h-MgO (space group P63/mmc), (11-20) surface, 7.0 Å film by LAK (remark: doubtful: it includes the strain energy of another functional's geometry) -> surface energy 1.37 J/m2; vs lab value: MgO (Fm-3m): mean surface energy 1.2 J/m² (approximate experimental value)
trigonal Al1 P1 Sb1 Tl1 (space group No. 156) by PBEsol+D3(BJ) -> density of states within about 0.4 eV of the Fermi level 0.211 states/eV per atom